Calculated properties

With r²SCAN, we obtain for V3Au2 (I4/mmm) a Neel temperature of 549 K, a mean field temperature of 980 K, a Curie Weiss temperature of 182 K, a magnon bandwidth of 503 meV and a fastest magnon speed of 67 km/s.
With r²SCAN, we obtain for Bi2NiGaO6 (R3) a Neel temperature of 46 K, a mean field temperature of 61 K, a Curie Weiss temperature of -78 K, a magnon bandwidth of 22 meV, a fastest magnon speed of 14 km/s and a slowest magnon speed of 9.4 km/s.
With r²SCAN, we obtain for Ti3PdAl2 (Cmmm) a Neel temperature of 142 K, a mean field temperature of 301 K and a Curie Weiss temperature of 214 K.
With r²SCAN, we obtain for Nb6FeIn (Pm-3) a Neel temperature of 232 K and a mean field temperature of 343 K.